r²SCAN run on amorphous InGaZnO₄, O atom (bonded to 2 In and 1 Ga; 3.94 Å from the defect) at an O vacancy holding two H (charge +2; as one H on metal and a hydroxyl; the missing O was bonded to 3 In; nearest metals In at 2.0 Å, In at 2.1 Å, In at 2.3 Å, Zn at 3.1 Å and In at 3.2 Å) (remark: not checked against measurements; a learned potential made the glass; without the cell's charged background, about 0.2 eV higher per unit of positive charge; with the core hole its sign may differ) finished: O 1s XPS binding energy shift (initial-state approximation) referenced to the mean of all O sites in the defect-free film = -0.08 eV, O 1s BE shift (initial state only, same atom, defective minus pristine) = -0.10 eV